a-InGaZnO4 cooled at a rate of 270 × 10¹² K/s, In atom (bonded to 5 O; to 6 O without the defect; 3.49 Å from the defect) at an O vacancy holding one H (charge +1; as H on metal; the missing O was bonded to 1 In and 3 Zn; nearest metals Zn at 1.9 Å, Zn at 2.3 Å, In at 2.6 Å, Zn at 2.9 Å and Ga at 3.2 Å) | DFT-r2SCAN (remark: not checked against measurements; a learned potential made the glass; includes a lasting rearrangement of the glass; without the cell's charged background, about 0.2 eV higher per unit of positive charge; with the core hole its sign may differ) | initial-state In 1s binding-energy shift (relative to its element's mean in the defect-free film): -0.28 eV | initial-state In 1s binding-energy shift (relative to the same atom without the defect): -0.39 eV
half-reaction [VOCl2(H2O)3]⁺(aq) + H⁺(aq) + e⁻ → [VCl2(OH)(H2O)3]⁺(aq) | ωB97M-V/C-PCM//B3LYP-D4 with no outer waters (remark: the same calculation in ωB97M-V/SMD missed its lab check) | standard reduction potential vs SHE: 1.29 V
elementary step BC* → C* + B* over the aluminum-terminated (100) facet of RuAl | RPBE//rev-vdW-DF2 | activation barrier from the adsorbed reactant: 1.96 eV
amorphous SiO2, one H2 molecule, at one cell's lowest site, centred 3.04 Å from the nearest atom of the undisturbed glass, closest contact H to O 2.75 Å | r2SCAN on r2SCAN+rVV10 geometries (remark: not checked against measurements; a learned potential made the glass) | solution energy (from the free gas, negative if bound): -0.05 eV
dissociative electron attachment to gas-phase Rh(CO)2(NO) producing Rh(CO)2⁻ and NO | r2SCAN-D4//ωB97X-D3(BJ) (remark: not checked against measurements) | thermochemical threshold energy at 0 K: 0.10 eV
one Ca atom on suspended single-layer 1H-WSe2 containing one W vacancy | RPBE on r2SCAN+rVV10 geometries (remark: not checked against measurements; assumes that the spin changes freely; leaving the opening costs more) | barrier to pass through the sheet from its deepest site: 2.26 eV
cubic scandium trialuminide [Pm-3m], V_Sc–H complex, H next to 4 Al and 1 Sc, including the vacancy's formation, H taken from H2 gas, removed Sc referred to the pure element | r2SCAN+rVV10 on rescaled r2SCAN geometries (remark: not checked against measurements) | solution energy (without zero-point energy): 3.08 eV | solution energy (with zero-point energy from r2SCAN): 3.07 eV
clean (-111)-oriented monoclinic HfO2 surface, Cl atom (bonded to Hf of the surface) of reacted Si2Cl6 (split into Cl4Si2 (on Hf and O) and 2 × Cl (on Hf)), coverage 0.76 per nm² | PBEsol ΔSCF on r2SCAN+rVV10 geometries (remark: not checked against measurements; other products may be lower) | core-level Cl 2p3/2 binding-energy shift (relative to Cl bonded to Si in gaseous Si2Cl6): -3.28 eV
gas-phase reaction Ge2H6 + HF → GeH2(GeH3)F + H2 | transition-state theory on PBE0-D3(BJ) (remark: not checked against measurements; the barrier from the reactants' complex may be much higher) | log10 of the rate per molecule in s⁻¹ under 100 Pa of the co-reactant (200 °C): -12.7 | log10 of the rate per molecule in s⁻¹ under 100 Pa of the co-reactant (300 °C): -9.7 | log10 of the rate per molecule in s⁻¹ under 100 Pa of the co-reactant (400 °C): -7.7
gas-phase formation of TaHCl4 and Al(CH3)2Cl from TaCl5 and AlH(CH3)2 via ligand exchange | ωB97X-D3(BJ) | reaction entropy at 298 K and 1 bar: 14.7 J/(mol K) | zero-point contribution to the reaction enthalpy: 4.8 kJ/mol
Ir(MeCp)(cod) adsorbed on Ir(111), cod: 1,5-cyclooctadiene | rev-vdW-DF2 (remark: this method missed its lab check) | adsorption energy (negative if bound): -1.29 eV | formation energy (against Ir(s), CH4(g) and H2(g)): 13.50 eV
CH2CCH2(ads) on Mo(321) | RPBE//rev-vdW-DF2 (remark: the same calculation in rev-vdW-DF2 missed its lab check) | adsorption energy (negative if bound): -1.86 eV | formation energy (against CH4(g) and H2(g)): 2.98 eV
Al-doped antipolar orthorhombic Pbca ZrO2 with 6.25% Al on the cation sites and 1.56% charge-compensating O vacancies on the O sites, clamped to the polar phase's (001) plane at -1% biaxial strain, in its own lowest orientation, one quasi-random Zr30Al2O63 cell | r2SCAN+rVV10 (remark: not checked against measurements) | energy relative to the polar Pca21 film: 1.5 meV per formula unit
H/Si(001)-(2×1) (fully covered apart from the reacting sites), band of the scissor of GeH2 bonded to two Si (one mode per cell) at the reacting site before the step Cl* + H* → HCl(g) (with one atom from each of two neighbouring top atoms that aren't dimerised (SiH-Cl and GeH-H); each site atom also has an outer H), 2.4 nm² cell | r2SCAN+rVV10 | harmonic wavenumber: 844 cm-1 | harmonic wavenumber with D in place of H: 601 cm-1
breaking of the silicon–silicon bond in Si(SiH3)F2-SiH3 (a molecular model of silicon) by HF together with HCl in water, 3 further explicit waters, etchant at 1 mol/L, its parts already together, associative path | ωB97M-V/SMD//B3LYP-D4 (remark: this method missed its lab check; the change with temperature is unreliable) | Gibbs energy barrier at 80 °C (largest rise from the reactants or any minimum reached first): 114.8 kJ/mol | log10 of the Eyring rate per bond in s⁻¹ (80 °C, 1 mol/L of preassociated etchant): -4.1
4H-SiC [P63mc], B on Si's site next to interstitial F, 4H polytype, charge 0, on the Si site with 4 C at 1.89 to 1.90 Å | DFT-r2SCAN | Bader charge of Si (one atom 3.0 Å from the defect's centre): 2.76 e | Bader charge of Si (mean over 2 atoms 3.1 Å from the defect's centre): 2.75 e | Bader charge of Si (mean over 2 atoms 3.3 Å from the defect's centre): 2.75 e | Bader charge of C (one atom 3.3 Å from the defect's centre): -2.70 e | Bader charge of C (mean over 2 atoms 3.4 Å from the defect's centre): -2.71 e | Bader charge of Si (one atom 3.4 Å from the defect's centre): 2.74 e
bare Al(111), C atom (in C2H6Ga; bonded to 3 H and Ga; one of 2 alike) of reacted GaMe3 (split into C2H6Ga (on Al) and CH3 (on Al)), coverage 0.91 per nm² | r2SCAN+rVV10 (remark: other products may be lower) | bond length C-H: 1.09 Å | bond length C-Ga: 1.99 Å | height above the adsorbate-free surface's top heavy atom: 3.4 Å
solid Ga(C17H32N3)(Me)2 (C17H32N3 has SMILES CCN(CC)C(=NC1CCCCC1)[N-]C1CCCCC1), molecular crystal, space group C2/c, 2 formula units per primitive cell, hypothetical packing copied from the Al analogue | rev-vdW-DF2 (remark: this method missed its lab check on differences between like compounds; this functional's sublimation energies depend on the pseudopotentials) | static sublimation energy (no vibrations): 137.9 kJ/mol | sublimation enthalpy at 298 K (estimated as the static energy minus 2RT): 132.9 kJ/mol | energy to separate the crystal into unrelaxed molecules: 142.0 kJ/mol | energy change of a free molecule on relaxing from its shape in the crystal: -4.1 kJ/mol
hydroxylated h-La2O3(0001) (rearranged, surface OH) after OH → F substitution at 10.0 nm⁻², 1.20 nm² cell | r2SCAN+rVV10 (remark: a rebuilt layer, which a real surface needn't reach) | shift of the vacuum level from the unmodified surface (against the potential deep in the slab): 1.44 eV
a-InGaZnO (In:Ga:Zn = 1:3:2), O atom (neighbours In at 2.11 Å (which has 5 O), Ga at 2.12 Å (5 O), Zn at 2.18 Å (5 O), In at 2.24 Å (3 O); 2.36 Å from the defect) at an O vacancy holding one H (charge -1; as H on metal; the missing O was bonded to 2 In, 1 Ga and 1 Zn; nearest metals In at 2.0 Å, In at 2.2 Å, Ga at 2.2 Å, Zn at 2.3 Å and Ga at 3.5 Å) | LAK ΔSCF on r2SCAN geometries (remark: not checked against measurements; a learned potential made the glass; metals trap two of the electrons, and in HSE06 such forms are almost never as stable as charge +1; without the cell's charged background, about 0.2 eV higher per unit of positive charge) | core-level O 1s binding-energy shift (relative to its element's mean in the defect-free film): -1.11 eV
aqueous cleavage of the Sn-O bond of Sn(CH3)(OH)2-OSn(OH)2CH3 (a cluster model of a tin-oxo resist) by H2PO4⁻, 3 further explicit waters, etchant at 1 mol/L, a path on which the metal first binds the new group | LC-ωPBE-D3(BJ)/SMD//B3LYP-D4 (remark: this method missed its lab check; the change with temperature is unreliable; the metal has fewer neighbors than in many solids, so may react far more easily than its film; the metal may hold too few waters; ωB97M-V's barriers on metals are below measured ones; forms with a further bridge, which can be much lower, were left out) | log10 of the Eyring rate per bond in s⁻¹ (80 °C, 1 mol/L of etchant): 7.4 | log10 of the Eyring rate per bond in s⁻¹ (160 °C, 1 mol/L of etchant): 8.5
SnF4(001), reaction Sn* + F* + Sn(acac)2(g) → Sn(acac)* + SnF(acac)(g) at a top Sn atom (originally bonded to 6 F), 1.65 nm² cell | r2SCAN+rVV10 (remark: not checked against measurements) | reaction energy of the ligand's uptake: -0.83 eV
gas-phase reaction SnCl3(dmae) → SnCl3 + dmae, dmae: 2-dimethylaminoethoxo | CCSD(T)//PBE0-D3(BJ) (remark: not checked against measurements) | bond dissociation enthalpy at 298 K: 384.3 kJ/mol
Si adatom on Ni/Si-terminated fluorite NiSi2(110), ideal cut | RPBE + transition-state theory with r2SCAN vibrations (remark: the same calculation in r2SCAN missed its lab check on pure metals' adatoms; this ideal face wouldn't be stable in equilibrium) | log10 of the defect's own diffusion coefficient in cm²/s at 300 °C (along [-110]): -7.9